DFT results

When CuNi₂Ba (R3̄m, #166) is calculated with r²SCAN, the elastic constant (C11) is 177 GPa, the elastic constant (C12) is 61.3 GPa, the elastic constant (C13) is 23.0 GPa, the elastic constant (C33) is 117 GPa, the elastic constant (C44) is 8.6 GPa and the elastic constant (C14) is 2.7 GPa.